Calculated properties

Q: What does r2SCAN give for HfIrCoGa (F-43m, #216)?
A: The calculated Eg is 0.00 eV.

Task: estimate the HSE06 result for the (001) TaRh₂ surface (Cmcm, #63) (thickness t = 3.9 Å).
Answer: calculated Eg 0.00 eV

Q: What does HSE06 give for the (11-20) Be₆NiZn surface (R-3m, #166) (thickness t = 9.2 Å)?
A: The calculated Eg is 0.00 eV.

Q: What does HSE06 give for the (10-10) surface of Mg3Ir2PtIn3 (P-62m) (19.7 Å film)?
A: The calculated Eg is 0.00 eV.

Q: What does PBEsol+DMFT give for the (101) CdCoOS surface (P4/nmm, #129) (thickness t = 10.2 Å)?
A: The calculated Eg is 0.70 eV.

Task: estimate the PBEsol result for CsIF6 (R-3).
Answer: calculated Eg 4.09 eV

Q: What does SG4 give for the (001) Nb₂W surface (I4/mmm, #139) (thickness t = 9.7 Å)?
A: The calculated Eg is 0.00 eV.

Task: estimate the PBEsol result for Ba3Hf2MnO9 (P-3m1).
Answer: calculated Eg 1.61 eV